According to PBEsol, orthorhombic BaCaIrAgN in #74 (ε_biax = +1% in the (001) plane) has a lowest optical phonon frequency at Γ (imaginary shown as negative) of 16.28 cm-1.